Computed values

| Formula | Symmetry | Functional | Magnetization M [Bohr magnetons per atom] |
|---|---|---|---|
| Sr2GaSiC6 | P-6m2 | GGA-PBEsol | 0.00 |
| La2YAl2 | P4/mbm | r²SCAN | 0.00 |
| Cd5S4Br2 | P-4m2 | HSE06+D3 | 0.00 |
| YHS | P-6m2 | HSE | 0.00 |